Simulation summary

| crystal | case | method | remark | result |
|---|---|---|---|---|
| Sc + Pb system (two neutral atoms in free space) | lowest electronic state found, spin-unrestricted | scalar-relativistic LDA | unlike r2SCAN's | net unpaired electron count at an internuclear distance of 0.45 Å 1 |
| Xe + W system (two neutral atoms in free space) | lowest electronic state found, spin-unrestricted | scalar-relativistic LDA | unlike r2SCAN's | net unpaired electron count at an internuclear distance of 0.6 Å 2; net unpaired electron count at an internuclear distance of 1.3 Å 0.00; net unpaired electron count at an internuclear distance of 2.2 Å 4; net unpaired electron count at an internuclear distance of 2.4 Å 4 |
| an isolated pair of neutral Mg and Al atoms | lowest electronic state found, spin-unrestricted | scalar-relativistic r²SCAN | - | net unpaired electron count at an internuclear distance of 2.4 Å 1; net unpaired electron count at an internuclear distance of 2.6 Å 1 |
| an isolated pair of neutral Nb and Xe atoms | lowest electronic state found, spin-unrestricted | scalar-relativistic CCSD(T) | unlike r2SCAN's | net unpaired electron count at an internuclear distance of 1.3 Å 1; net unpaired electron count at an internuclear distance of 1.4 Å 1; net unpaired electron count at an internuclear distance of 1.5 Å 3; net unpaired electron count at an internuclear distance of 1.6 Å 3; net unpaired electron count at an internuclear distance of 1.8 Å 3 |
| Sc + La system (two neutral atoms in free space) | lowest electronic state found, spin-unrestricted | scalar-relativistic r²SCAN | - | net unpaired electron count at an internuclear distance of 0.8 Å 0.00; net unpaired electron count at an internuclear distance of 0.9 Å 0.00; net unpaired electron count at an internuclear distance of 1 Å 2; net unpaired electron count at an internuclear distance of 1.1 Å 2; net unpaired electron count at an internuclear distance of 1.2 Å 4; net unpaired electron count at an internuclear distance of 1.3 Å 4 |
| Xe + Cs system (two neutral atoms in free space) | lowest electronic state found, spin-unrestricted | scalar-relativistic PBE0 | unlike r2SCAN's | net unpaired electron count at an internuclear distance of 0.8 Å 7; net unpaired electron count at an internuclear distance of 1.1 Å 1 |
| an isolated pair of neutral H and Ti atoms | lowest electronic state found, spin-unrestricted | scalar-relativistic r²SCAN | - | net unpaired electron count at an internuclear distance of 0.6 Å 3; net unpaired electron count at an internuclear distance of 0.9 Å 3; net unpaired electron count at an internuclear distance of 1 Å 3; net unpaired electron count at an internuclear distance of 1.1 Å 3; net unpaired electron count at an internuclear distance of 1.2 Å 3; net unpaired electron count at an internuclear distance of 1.3 Å 3 |
| an isolated pair of neutral Ga and I atoms | lowest electronic state found, spin-unrestricted | scalar-relativistic Hartree-Fock | unlike r2SCAN's | net unpaired electron count at an internuclear distance of 0.6 Å 2 |
| Ar + Tc system (two neutral atoms in free space) | lowest electronic state found, spin-unrestricted | scalar-relativistic MP2 | unlike r2SCAN's | net unpaired electron count at an internuclear distance of 0.35 Å 1; net unpaired electron count at an internuclear distance of 1.2 Å 1 |
| an isolated pair of neutral Se and Rh atoms | lowest electronic state found, spin-unrestricted | scalar-relativistic LDA | unlike r2SCAN's | net unpaired electron count at an internuclear distance of 1.3 Å 1; net unpaired electron count at an internuclear distance of 1.4 Å 1 |
| an isolated pair of neutral Na and Pd atoms | lowest electronic state found, spin-unrestricted | scalar-relativistic MP2 | unlike r2SCAN's | net unpaired electron count at an internuclear distance of 0.6 Å 3 |
| Cl + Ag system (two neutral atoms in free space) | lowest electronic state found, spin-unrestricted | scalar-relativistic PBE0 | unlike r2SCAN's | net unpaired electron count at an internuclear distance of 0.4 Å 0.00 |
| Nb + Hf system (two neutral atoms in free space) | lowest electronic state found, spin-unrestricted | scalar-relativistic MP2 | unlike r2SCAN's | net unpaired electron count at an internuclear distance of 2 Å 1 |
| an isolated pair of neutral Co and Ni atoms | lowest electronic state found, spin-unrestricted | scalar-relativistic r²SCAN | - | net unpaired electron count at an internuclear distance of 0.35 Å 1; net unpaired electron count at an internuclear distance of 0.4 Å 3; net unpaired electron count at an internuclear distance of 0.45 Å 1; net unpaired electron count at an internuclear distance of 0.5 Å 3; net unpaired electron count at an internuclear distance of 0.6 Å 3; net unpaired electron count at an internuclear distance of 0.7 Å 3 |
| Ne + Cs system (two neutral atoms in free space) | lowest electronic state found, spin-unrestricted | scalar-relativistic Hartree-Fock | unlike r2SCAN's | net unpaired electron count at an internuclear distance of 0.6 Å 3 |
| an isolated pair of neutral Na and Zr atoms | lowest electronic state found, spin-unrestricted | scalar-relativistic Hartree-Fock | unlike r2SCAN's | net unpaired electron count at an internuclear distance of 1.1 Å 3 |
| Na + Cr system (two neutral atoms in free space) | lowest electronic state found, spin-unrestricted | scalar-relativistic MP2 | unlike r2SCAN's | net unpaired electron count at an internuclear distance of 0.7 Å 1 |
| an isolated pair of neutral Se and Hf atoms | lowest electronic state found, spin-unrestricted | scalar-relativistic r²SCAN | - | net unpaired electron count at an internuclear distance of 0.35 Å 0.00; net unpaired electron count at an internuclear distance of 0.4 Å 0.00; net unpaired electron count at an internuclear distance of 0.45 Å 0.00; net unpaired electron count at an internuclear distance of 0.5 Å 0.00; net unpaired electron count at an internuclear distance of 0.6 Å 0.00; net unpaired electron count at an internuclear distance of 0.7 Å 0.00 |
| S + Os system (two neutral atoms in free space) | lowest electronic state found, spin-unrestricted | scalar-relativistic LDA | unlike r2SCAN's | net unpaired electron count at an internuclear distance of 1.1 Å 0.00; net unpaired electron count at an internuclear distance of 1.8 Å 0.00 |
| Lu + Au system (two neutral atoms in free space) | lowest electronic state found, spin-unrestricted | scalar-relativistic r²SCAN | - | net unpaired electron count at an internuclear distance of 1.8 Å 0.00; net unpaired electron count at an internuclear distance of 2 Å 0.00; net unpaired electron count at an internuclear distance of 2.2 Å 0.00 |
| a free neutral Rb atom | lowest spin-unrestricted state found | scalar-relativistic r²SCAN | - | net number of unpaired spins 1; highest occupied orbital energy -2.49 eV |
| an isolated pair of neutral B and Ne atoms | lowest electronic state found, spin-unrestricted | scalar-relativistic r²SCAN | - | net unpaired electron count at an internuclear distance of 2 Å 1; net unpaired electron count at an internuclear distance of 2.2 Å 1; net unpaired electron count at an internuclear distance of 2.4 Å 1; net unpaired electron count at an internuclear distance of 2.6 Å 1 |
| Ir + Ir system (two neutral atoms in free space) | lowest electronic state found, spin-unrestricted | scalar-relativistic Hartree-Fock | unlike r2SCAN's | net unpaired electron count at an internuclear distance of 0.6 Å 4; net unpaired electron count at an internuclear distance of 1 Å 4; net unpaired electron count at an internuclear distance of 1.2 Å 2; net unpaired electron count at an internuclear distance of 1.6 Å 2; net unpaired electron count at an internuclear distance of 1.8 Å 4; net unpaired electron count at an internuclear distance of 2 Å 6 |
| Cu + Re system (two neutral atoms in free space) | lowest electronic state found, spin-unrestricted | scalar-relativistic r²SCAN | spin-contaminated, so the true ground state's may differ | net unpaired electron count at an internuclear distance of 0.6 Å 2 |